{"compound": "Sn4CdHgSe2Te4", "space_group": "C2", "method": "HSE03", "remark": "doubtful: it relaxed to a cell whose proportions differ from the given one's by over 8%", "energy of mixing ΔE_mix (reference states: Sn2HgSeTe2 and Sn2CdSeTe2, both in space group Imm2) [meV per atom]": -4.727}